DFT results

titanium mononitride (space group No. 225), ordered alloy with Cu on 1 of 8 Ti sites, cell formula Ti$_7$CuN$_8$, SG R3m, charge 0, tensile axis [100], other σ$_{ij}$ = 0; RPBE (remark: the cell distorts with no load, and only one orientation of that was followed); true tensile stress σ at ε = 8.8%: 14.7 GPa; true tensile stress σ at ε = 9.1%: 14.0 GPa; true tensile stress σ at ε = 9.4%: 13.7 GPa; true tensile stress σ at ε = 10%: 13.1 GPa
palladium silicide (space group No. 189), free-standing 0.9 nm thick (0001) film, atomic layers: 5, termination: Pd/Si on both faces, cut 1.75 Å above the next Pd/Si layer, temperature: 300 K, transport direction: [1$\bar{1}$00]; RPBE on rescaled r²SCAN geometries (remark: not checked against measurements); ballistic conductance per width G/W at -0.2 eV relative to the Fermi level: 4.18 G₀/nm
MnCl$_2$ in its bulk form (space group R-3m), etch reaction MnCl2(s) + dmpe(g) → MnCl2(dmpe)(g) (dmpe = 1,2-bis(dimethylphosphino)ethane); ωB97M-V//r²SCAN+rVV10 (remark: only r2SCAN+rVV10 has a lab check's verdict); ΔE$_{rxn}$ per atom removed (overall reaction): 0.64 eV
amorphous In-Ga-Zn oxide (In:Ga:Zn = 2:1:2), Zn atom (bonded to 5 O; 2.79 Å from the defect) at an O vacancy (charge +2; the missing O was bonded to 1 In, 1 Ga and 2 Zn; nearest metals Ga at 2.1 Å, Zn at 2.4 Å, In at 2.6 Å, Zn at 2.8 Å and In at 3.1 Å); DFT-r2SCAN (remark: such values missed their lab check; a learned potential made the glass; includes a lasting rearrangement of the glass); ⁶⁷Zn quadrupolar coupling constant C_Q: 25.9 MHz; asymmetry η$_Q$ of the quadrupole coupling tensor: 0.27
rutile titania, Hg incorporated on the Ti sublattice, spin magnetic moments of 1 and 0 μB in charge states +1 and 0, respectively; DD-r²SCAN (remark: one charge is never the lowest (negative U); depends on the cell's size; the host also self-traps holes; such values missed their lab check); vertical luminescence energy for valence-band hole capture, initial defect charge 0: 0.08 eV; vertical photoionisation energy for hole release from charge state +1: 1.84 eV
Si(100)-2×1 fully terminated by H–Si–Si–H dimers, reaction Si-H* + Al(iBu)3 → Si-Al(iBu)2* + isobutane (ligand exchange on a hydrogen-ended surface), cell area 1.18 nm²; transition-state theory on r²SCAN+rVV10 (remark: not checked against measurements; crowded by its periodic images); log10 of the first-order rate constant in s⁻¹ for barrier crossing from the adsorbed state at 100 °C: 0.6; log10 of the first-order rate constant in s⁻¹ for barrier crossing from the adsorbed state at 200 °C: 3.2; log10 of the first-order rate constant in s⁻¹ for barrier crossing from the adsorbed state at 300 °C: 4.9; log10 of the first-order rate constant in s⁻¹ for barrier crossing from the adsorbed state at 400 °C: 6.0
(0001)-oriented wurtzite ZnO between short-circuited carbon-terminated TiC(111) electrodes, monodomain ferroelectric 8 cation layers thick, rocksalt-structured TiC strained to be commensurate with it, sharp interfaces; RPBE on r²SCAN+rVV10 geometries (remark: the same calculation in HSE06 missed its lab check; the electrode is strained by up to 5.7%; an electrode reconstructed; sensitive to the k-mesh; a band edge is near the Fermi level in r2SCAN+rVV10, so carriers may spill into the film); electron barrier Φ$_e$ at the interface with negative bound polarization charge: -1.24 eV; φ$_{Bn}$ at the interface where P points from the film into the electrode: -0.42 eV; hole Schottky barrier height with polarization pointing away from the interface: 2.15 eV; φ$_{Bp}$ at the interface where P points from the film into the electrode: 1.34 eV
α-cristobalite SiO$_2$(101) surface with 4.9 single silanol groups per nm², band of the C-C stretch of CH3 bonded to C (the lower in wavenumber of 2 such; one mode per cell) at the reacting site after the step O-HfCl3* + iPrOH → O-HfCl2(OiPr)* + HCl (earlier: HfCl4 binds at O-H and loses Cl as HCl), 1.6 nm² surface cell; DFT-PBEsol (remark: not checked against measurements; another conformer than in r2SCAN+rVV10; the product may have lower forms); absolute IR intensity A per cell (E-field perpendicular to the surface): 0.6 km/mol
w-aluminum nitride, Ge incorporated on the Al sublattice neighboring Mg incorporated on the Al sublattice, lowest-energy structure taken separately for each charge; HSEsol (remark: its two charges lie on unlike sites or axes; not checked against measurements); (+/0) level relative to the valence band maximum: 0.19 eV; pressure coefficient of the (+1/0) charge transition level with respect to the valence band edge: -4 meV/GPa; pressure coefficient of the energy separation from the (+1/0) level up to the CBM: 47 meV/GPa
dinickel silicide (space group No. 62), migration of the B interstitial; RPBE on rescaled r²SCAN geometries (remark: not checked against measurements; reaching this path from the most stable site may cost more); E$_m$ (3D diffusion, without ZPE): 0.83 eV; ZPE-corrected 3D migration barrier (ZPE from r2SCAN): 0.80 eV
In-Ga-O in the amorphous phase (In:Ga at. ratio 1:5), Ga atom (neighbours O at 1.82, 1.83 and 1.86 Å; H at 1.61 Å; nearest metal Ga at 3.02 Å; 1.61 Å from the defect) at an O vacancy holding one H (charge +1; as H on metal; the missing O was bonded to 1 In and 2 Ga; nearest metals Ga at 1.7 Å, In at 2.1 Å, Ga at 2.3 Å, Ga at 3.2 Å and Ga at 3.4 Å); LAK ΔSCF on r²SCAN geometries (remark: not checked against measurements; a learned potential made the glass; without the cell's charged background, about 0.2 eV higher per unit of positive charge); ΔE$_B$(Ga 2p) with respect to the pristine-film Ga average: 0.48 eV
cubic Y2O3 (space group Ia-3), Ca on Y's site next to Si on Y's site, charge -1, spin 1/2, on the Y site with 6 O at a mean 2.28 Å and the Y site with 6 O at a mean 2.28 Å, about C1 symmetry, nucleus: O with 1 Si at 1.66 Å and 3 Y at 2.52 to 2.68 Å, 2.66 Å from the atom with the most spin; DFT-HSE06 (remark: this charge is never the stable one); p-orbital spin population in the atom's PAW sphere: 0.007 electrons
pristine (1$\bar{1}$02) face of the α polymorph of Al$_2$O$_3$, ordered monolayer of the amine C10H6F17N (R-NH2 → RNH2*, R = 1H,1H,2H,2H-perfluorodecyl), molecular coverage 2.74 nm⁻², 2 per periodic cell; rev-vdW-DF2; N$_{gauche}$ in the tails: 1 per cell; mean number of adsorbate–substrate bonds: 1 per molecule; mean bond length between adsorbate N and surface Al: 2.01 Å
HfSiO4 (space group I41/amd), Se on O's site; DD-RSH-CAM; d$_{NN}$(Se–O) at q = +6: 1.63 Å; displacement of Se from the lattice site in charge state +6: 1.27 Å; d$_{NN}$(Se–O) at q = +4: 1.71 Å; displacement of Se from the lattice site in charge state +4: 1.15 Å; d$_{NN}$(Se–O) at q = +2: 1.82 Å; displacement of Se from the lattice site in charge state +2: 0.80 Å
ring-opening of surface-bound cyclo[C(CH)CHCHCHCH] into CHCHCHCHCCH* on the hafnium/nitrogen-terminated (100) facet of HfN; r²SCAN+rVV10//rev-vdW-DF2 (remark: not checked against measurements); ΔE$_{rxn}$ (species adsorbed separately): 0.78 eV
MgO (space group Fm-3m), Zn on Mg's site, charge +1, spin 1/2, about D2h symmetry, nucleus: Mg with 6 O at 2.06 to 2.23 Å, 2.23 Å from the atom with the most spin, mean of 2 alike; PBEsol on HSE06 geometries (remark: not a gapped ground state in this method); ²⁵Mg NQCC: 4.26 MHz; Voronoi spin population of the atom: 0.003 electrons
SiO2 on the polar faces of Al0.25Ga0.75N, Al atom (bonded to 4 N at 1.85 to 1.88 Å; 1.9 Å from the defect's centre; 1.5 Å into the Al0.25Ga0.75N from the interface at the N face (000-1) of Al0.25Ga0.75N) at an N dangling bond (backed by two Ga and one Al) (charge 0; spin moment 1 μB; 1.1 Å into the Al0.25Ga0.75N from the interface at the N face (000-1) of Al0.25Ga0.75N) in a stack; HSE06 ΔSCF (remark: atoms' shifts narrowly missed their lab check; one small model of the interface; the mean of any spin-split line; the frozen core made Al's shifts 12% off in test molecules); shift in the aluminum 2p core-electron binding energy from its mean inside the pristine Al$_{0.25}$Ga$_{0.75}$N: -0.14 eV
reaction Ti(C$_6$H$_6$)$_2$(g) + 2 SiH$_3$Cl(g) → TiSi$_2$(s) + 2 C$_6$H$_6$(g) + 2 H$_2$(g) + 2 HCl(g); ωB97M(2) with measured sublimation enthalpies and rev-vdW-DF2's formation energy of the solid (remark: the same calculation in ωB97M-V missed its lab check); enthalpy of reaction at 298 K: -0.60 eV
ZnTe (F-43m) at a substitutional Br doping level of 2.8×10²⁰ cm⁻³ (Te-site dopant fraction x = 1.56%), periodic doping, neutral charge state, lattice vectors held at pristine r2SCAN+rVV10 values, SOC off; DFT-r2SCAN (remark: not checked against measurements); theoretical host bandgap before doping: 1.861 eV
Si–Si oxidation reaction between the HO$_2$⁻ anion and the SiH$_2$(SiH$_3$)–SiH$_3$ molecular cluster model of silicon in water, explicit solvation by 6 extra waters, 1 molar etchant, oxidation in more than one elementary step; ωB97M-V/C-PCM//B3LYP-D4 (remark: this method missed its lab check); activation free energy at 25 °C (largest rise from the reactants or any earlier minimum): 55.3 kJ mol⁻¹; log10(k$_{Eyring}$/s⁻¹) per bond at 25 °C with 1 mol/L etchant: 3.1
amorphous InGaZnO_x (In/Ga/Zn molar ratio 3/2/1), In atom (bonded to 4 O; to 5 O without the defect; 1.98 Å from the defect) at an O vacancy (charge 0; the missing O was bonded to 3 In; nearest metals In at 1.7 Å, In at 2.0 Å, In at 2.3 Å, Ga at 3.0 Å and Ga at 3.5 Å); LAK on r²SCAN geometries (remark: such values missed their lab check, which had only other elements; a learned potential made the glass; the sign means little, as η is near 1); nuclear quadrupole interaction constant C_Q(¹¹⁵In): -114 MHz
bare Ir(111), ordered monolayer of the carboxylic acid C13H10O2 (R-COOH → RCOO* + ½ H2, R = biphenyl-4-yl), 4.49 molecules per nm², 2 per cell; r²SCAN+rVV10 on rev-vdW-DF2 geometries (remark: not checked against measurements); substrate workfunction (WF) before SAM deposition: 5.64 eV
the aqueous cleavage of the Si-O bond of Si(OSiH3)(OH)2-OSiH3 (a cluster model of SiO2) by F⁻, 1 further explicit water, etchant at 1 mol/L, associative path; ωB97M-V/SMD//B3LYP-D4 (remark: this method missed its lab check; with so few waters the separated reactants lie too high, so the etchant seems too reactive); ΔE$_{el}$(separated reactants → reactant complex): -65.6 kJ mol⁻¹; electronic energy of the first transition state (Si-F bond formation) relative to the separated reactants: -59.1 kJ mol⁻¹; electronic energy of the adduct intermediate relative to the separated reactants: -75.0 kJ mol⁻¹; relative electronic energy of TS2 (Si-O scission, separated reactants as zero): -30.8 kJ mol⁻¹; ΔE$_{elec}$ of the product complex vs. separated reactants: -49.2 kJ mol⁻¹
Ge–Si bond cleavage in GeH$_2$F-SiH$_3$ (a cluster model of SiGe) by HF$_2$⁻ in aqueous solution, extra explicit waters: 3, etchant: 1 M, mechanism: direct (no adduct), path: alternative to the lowest found; ωB97M-V/C-PCM//B3LYP-D4 (remark: this method missed its lab check; ωB97M-V's barriers for Ge and SiGe are far above those from measured etch rates); activation free energy at 25 °C (largest rise from the reactants or any earlier minimum): 153.3 kJ mol⁻¹